{"formula": "underdense amorphous InGaZnO4 of density 5.24 g/cm³", "case": "O atom (of a hydroxyl; neighbours Zn at 2.20 Å (which has 4 O), In at 2.21 Å (5 O), In at 2.26 Å (5 O); H at 0.975 Å; 0.97 Å from the defect) at interstitial H (charge +1; as a hydroxyl; nearest metals Zn at 2.6 Å, In at 2.6 Å, In at 2.7 Å, Zn at 2.9 Å and Zn at 3.1 Å)", "xc": "r2SCAN with a full core hole", "remark": "such values missed their lab check; a learned potential made the glass", "shift in the O K-edge absorption threshold with respect to the same atom without the defect [eV]": 2.17, "defect-induced shift of the same atom's O K-edge absorption centroid [eV]": 0.75}